{"compound": "Si₀.₅Ge₀.₅(100)-(2×1), with one H on each dimer atom", "system": "etch step (*Si)2(*SiH)GeH + HCl(g) → (*Si)(*SiH)GeHCl + *SiH (HCl breaking the Ge-Si back bond), at a site where one Ge atom starts bonded to H at 1.54, Si at 2.40, Si at 2.41, Si at 2.44 Å, 1.22 nm² cell", "method": "rev-vdW-DF2//r2SCAN+rVV10", "remark": "r2SCAN+rVV10 missed its lab check on barriers; a lower path may exist; one random arrangement of the alloy; other bonds change too", "activation energy from the adsorbed state [eV]": 1.65, "energy of the TS referenced to the separated reactants [eV]": 1.47, "Ea,reverse relative to an intermediate [eV]": 0.44, "overall activation barrier (maximum energy increase from any state to a subsequent one) [eV]": 1.65}
{"compound": "(0001) face of alpha-quartz SiO₂ bearing 9.7 fluorine atoms per square nanometer", "system": "etch step (*O)2SiF2 + H2O(g) → (*O)SiF2(OH) + *OH (H2O breaking the Si-O back bond), 1.44 nm² cell", "method": "r2SCAN+rVV10", "remark": "this method missed its lab check on barriers; a higher saddle may lie on the way", "activation energy from the adsorbed state [eV]": 1.12, "ΔE‡ measured from the separated reactants [eV]": 0.76, "backward activation energy Ea,b [eV]": 0.98}
{"compound": "Si(100)-(2×1), with one H on each dimer atom", "system": "reaction AcOH → C2H4O2* (in which the surface's Si-Si bond parts; AcOH = acetic acid), 1.18 nm² cell", "method": "r2SCAN+rVV10", "remark": "this method missed its lab check on barriers", "activation barrier from the adsorbed state [eV]": 1.55, "transition-state energy referenced to the reactants at infinite separation [eV]": 1.19}
{"compound": "amorphous Si₃N₄ with F and NH surface densities of 4.3 and 4.3 nm⁻², respectively", "system": "etch step (*N)3SiF + CHF3(g) → (*N)2SiF2 + *N(CHF2) (CHF3 breaking the Si-N back bond), at the Si that starts bonded to F at 1.58, N at 1.73, N at 1.77 and N at 1.80 Å, whose 1.73 Å bond breaks, 1.16 nm² cell", "method": "r2SCAN+rVV10", "remark": "this method missed its lab check on barriers; a lower path may exist; its edge-sharing tetrahedra may be unusually reactive; one patch of a glass that a learned potential made; one site of one small amorphous model; the surface is metastable, as it has a lower form", "activation energy from the adsorbed state [eV]": 3.06, "ΔE‡ measured from the separated reactants [eV]": 2.72, "backward activation energy Ea,b [eV]": 2.13, "overall reaction barrier, taken as the greatest climb from any state to one after it [eV]": 3.06}
{"compound": "otherwise clean Si(001)-2×1, with one Sb atom as the first atom's partner in its dimer", "system": "reaction H* + H* → H2(g) (recombinative desorption) at neighbouring atoms of two dimers in one row (Si-H and Si-H), 2.36 nm² cell", "method": "r2SCAN+rVV10", "remark": "this method missed its lab check on barriers; a bare dimer is flat rather than buckled in some state", "activation energy barrier (Ea) [eV]": 2.28, "barrier for the back reaction of the adsorbed products [eV]": 0.10}
{"compound": "clean Ru(0001) slab", "system": "etch step SF6(g) → 3 F (each on 1 Ru) + SF3 (near the surface, with no covalent bond to it), where the SF3 is held as a cation (SF6 breaking its S-F bond), 1.01 nm² cell", "method": "r2SCAN+rVV10", "remark": "not checked against measurements", "activation energy from the adsorbed state [eV]": 0.22, "energy of the TS referenced to the separated reactants [eV]": -0.09, "activation barrier in the reverse direction [eV]": 2.64, "overall activation barrier (maximum energy increase from any state to a subsequent one) [eV]": 0.22}
{"compound": "InP(001) 2×2 surface under H coverage", "system": "reaction CH3(g) + H* → CH4(g) (abstraction by a radical) at a surface P atom, one H on each dimer, 1.39 nm² cell", "method": "HSE06-D3(BJ)//r2SCAN+rVV10", "remark": "r2SCAN+rVV10 missed its lab check on barriers", "activation energy from the adsorbed state [eV]": 0.03, "apparent barrier referenced to separated reactants [eV]": -0.13, "barrier for the back reaction of the adsorbed products [eV]": 1.48, "maximum uphill energy along the full pathway through desorption, from any state to any later one [eV]": 0.23}
{"compound": "amorphous HfO₂ with 6.7 OH per 100 Å² of surface", "system": "reaction OH* + Hacac → acac* + H2O (Hacac = acetylacetone (enol)), 1.19 nm² cell", "method": "optB88-vdW//r2SCAN+rVV10", "remark": "r2SCAN+rVV10 missed its lab check on barriers; one patch of a glass that a learned potential made", "activation barrier from the adsorbed state [eV]": 0.42, "transition-state energy referenced to the reactants at infinite separation [eV]": -1.03}